First-principles data

Ag3PTe4 (Pmn21, No. 31)
functional: GGA-PBEsol
Hill-averaged shear modulus GH: 13.08 GPa
E_Hill: 35.78 GPa
ν_VRH: 0.368
vL (polycrystal): 3.188 km s⁻¹
transverse elastic wave velocity in the polycrystal: 1.459 km s⁻¹
Debye temperature (elastic): 158.9 K